Simulation summary

| formula | space group | method | result |
|---|---|---|---|
| hexagonal MoS₂(0001)/orthorhombic GeS(100) heterojunction | - | r²SCAN+rVV10 with HSE06 band edges | VBM of MoS₂ relative to GeS -0.536 eV; CBM of MoS₂ relative to GeS -0.779 eV |
| barium tritelluride | P4̄2₁m, no. 113 | HSE06 with spin-orbit coupling where it matters, at 300 K | conduction-band DOS effective mass from HSE06 0.95 m_e |
| cubic HfO₂(110)/orthorhombic Sr₃GeO(100) heterojunction | - | r²SCAN+rVV10 with HSE06 band edges | VBM of HfO₂ relative to Sr₃GeO -4.45 eV; CBM of HfO₂ relative to Sr₃GeO 0.328 eV |
| ThTiGe₃ | P6₃/mmc, no. 194 | DFT-r2SCAN | bulk elastic modulus 114 GPa |